DFT results

r2SCAN+rVV10 shifted to the HSE06 gap gives monoclinic C12H13BrO3 (P21) a refractive index at 32° from [001] at a wavelength of 589 nm of 1.72, an index of refraction for b-polarized light (589 nm) of 1.78 and a principal refractive index at 589 nm (22° from a) of 1.79.
HSE06 predicts that monoclinic RuO(SO4) (C2/c) has a computed Eg (direct) of 2.30 eV.
r2SCAN+rVV10 shifted to the HSE06 gap predicts that monoclinic CsNbSBr4 (C2) has a long-wavelength limit of the optical refractive index n∞ of 2.14, a high-frequency dielectric constant of 4.58, a refractive index at a wavelength of 589 nm of 2.29, a Δn(λ → ∞) of 0.114, a Δn(589 nm) of 0.132 and an Abbe number of 8.6.
r²SCAN gives tetragonal Sr2Ir4ZnSb3 (P-4m2) a compression modulus of 125 GPa.